Computed values

| compound | case | functional | remark | result |
|---|---|---|---|---|
| amorphous SiO2 with 4.1 OH per nm² | reaction O-H* + SiMe3(OMe) → O-SiMe3* + MeOH (first ligand exchange), 1.45 nm² cell | HSE06-D3(BJ)//r²SCAN+rVV10 | not checked against measurements; one patch of a glass that a learned potential made | E_ads of the unreacted molecule (negative = bound) -1.13 eV; E_rxn (separated products vs. separated reactants) -0.58 eV; E_rxn with the gaseous product still adsorbed, relative to the separated reactants -0.90 eV; ΔE_des of the gaseous product 0.33 eV |
| H-covered Si(110) with one adatom bound to each topmost Si | etch step (*Si)(*SiH)2SiH + H2(g) → (*Si)(*SiH)SiH2 + *SiH2 (H2 breaking the Si-Si chain bond), A_cell = 1.25 nm² | rev-vdW-DF2//r²SCAN+rVV10 | not checked against measurements | adsorption energy ΔE_ads of the unreacted species (more negative = more strongly bound) -0.04 eV; relative energy of the product (separated reactants = 0) 0.86 eV |